Task: estimate the LAK on r²SCAN geometries result for an O atom (bonded to 2 In and 2 Zn; 3.43 Å from the defect) at interstitial H (charge +1; as a hydroxyl; nearest metals Zn at 2.4 Å, In at 2.6 Å, In at 2.7 Å, Ga at 2.9 Å and In at 3.4 Å) in InGaZnO<sub>4</sub> (amorphous, low density, 5.53 g/cm³) (remark: such values missed their lab check; a learned potential made the glass; includes a lasting rearrangement of the glass).
Answer: C_Q (e²qQ/h) of ¹⁷O -1.34 MHz